ordered PbS0.25Se0.5Te0.25 [F222, no. 22]; PET-OMAD-S (machine-learned potential); E_f -0.46 eV atom⁻¹
Mn2Ga2Si [P-3m1, no. 164]; PBEsol; unit-cell edge length a 3.998 Å; length of lattice vector c 4.981 Å; density 6.682 g/cm^3; mean nearest-neighbour distance 2.407 Å; shortest Si–X distance (X in the first shell) 2.375 Å; largest Si–ligand distance in the first coordination shell 2.375 Å
Ru2RhAl4 [R-3m, no. 166]; vdW-DF3-opt1; DOS within ~0.2 eV of EF 0.416 states/eV per atom
In4Al2Sb3As3 [P-4m2, no. 115], under biaxial strain of -1.2% in the (001) plane; PET-OMat-S (machine-learned potential); cell volume per atom 30.4 Å³/atom
CsRbLi2Te2 [P4mm]; PBEsol; hole effective mass (harmonic mean over directions) 0.701 m₀; Hill-averaged shear modulus GH 10.12 GPa; Young's modulus (Voigt–Reuss–Hill average) 25.58 GPa; second-order elastic constant C11 35.95 GPa; second-order elastic constant C12 8.58 GPa
SnPbSi4CGe5 [R3, no. 146]; PBEsol; cell volume per atom 21.3 Å³/atom
ordered Na2Li2Hf0.5Ti0.5O4 [P-1, no. 2]; PBEsol (remark: doubtful); CBM effective mass 2.04 m₀
ordered LaAl0.75In0.25O3 [P-1, no. 2]; MACE-MPA-0 (machine-learned potential); incompressibility 171 GPa